DFT results

At the WC level, LaCo₃Al₂ in P6/mmm shows a net magnetic moment of 0.1 μB/atom. According to r²SCAN, MnPd₂In in Fm3̄m ((001) plane strained biaxially by -1.5%) has a net magnetic moment of 1.1 μB/atom.